Simulation summary

TaTi2Mo5 (No. 131) | r2SCAN meta-GGA | formation energy per atom -0.1 eV/atom